Simulation summary

## HfZr3O8 (Pmmm), at 3 GPa
WC results
electron effective mass: 0.81 m_e

## CuAlTi2O6 (R3), under biaxial strain of -1.5% in the (0001) plane
r2SCAN results
remark: doubtful
electron effective mass: 3.04 m_e

## Sr2ZrSnO6 (P4/m)
LDA results
electron effective mass: 0.45 m_e

## Ga2O3 (Pbcn)
r2SCAN results
electron effective mass: 0.23 m_e
lab value: Ga2O3 (β, C2/m): electron mass = 0.28 m_e (single crystal, approximate)

## weberite-type Y3TaO7 (C2221), uniaxially strained by -1% along [010]
PBEsol results
electron effective mass: 1.12 m_e

## CsNaMnF6 (F-43m)
PBE+U results
electron effective mass: 3.81 m_e

## B2CS (P3m1)
PBEsol results
electron effective mass: 0.96 m_e

## B3Sb2As (Imm2)
r2SCAN results
electron effective mass: 0.30 m_e